RPBE ΔSCF on r²SCAN+rVV10 geometries gives an I atom (bonded to Si) of intact adsorbed SiI4 on bare, unpassivated NiSi(010) (space group No. 62, Pnma setting, b shortest) (surface concentration Γ = 0.89 nm⁻²) (remark: not checked against measurements; the thin slab distorts; the surface is metastable, as it has a lower form; partly dissociated, with a bond stretched by over 18%; at best metastable, as a reacted form is lower; a charge-transfer final state, so the main line may lie higher) an I 3d5/2 binding energy shift relative to I bonded to Si in gas-phase SiI4 (work function of the adsorbate-free surface added) of -2.17 eV.
r²SCAN ΔSCF on r²SCAN+rVV10 geometries gives an I atom (bonded to H, and to Cu of the surface) of intact adsorbed HI on bare (111)-oriented copper surface (surface concentration Γ = 1.14 nm⁻²) (remark: not checked against measurements; at best metastable, as a reacted form is lower) an I 3d5/2 binding energy shift relative to I bonded to H in gas-phase HI (work function of the adsorbate-free surface added) of -1.88 eV, an I 3d5/2 BE shift, initial-state part (adsorbate-free surface WF added, reference: I bonded to H in gas-phase HI) of 1.50 eV and an electronic relaxation part of the work-function-corrected iodine 3d5/2 XPS shift vs. I attached to H in HI vapour (Φ of the adsorbate-free surface added) of -3.38 eV.